Crystal & Case & Method & Remark & ΔΔE_ads vs. clean surface (positive = weaker binding) [eV] \\
\hline
Mo(C$_{6}$H$_{6}$) on O/Mo(321) at an O precoverage of 16.2 atoms/nm² & 1.11 nm² cell & RPBE//rev-vdW-DF2 & the same calculation in rev-vdW-DF2 missed its lab check on clean surfaces; an adsorbed state may be short-lived; an adsorbate's ring lies on the surface, and has nearly left its metal; it binds differently on the clean surface & 0.15 \\
HCOO adsorbed on the Ir(211) surface with 1.6 preadsorbed acetylacetonate ligands per nm² & 1.82 nm² cell, acac: acetylacetonate & rev-vdW-DF2 & this method missed its lab check on clean surfaces; the layer rearranges into a lower form than its reference; the search may have missed a lower arrangement of the layer; the clean surface's cell may differ in width & 0.04 \\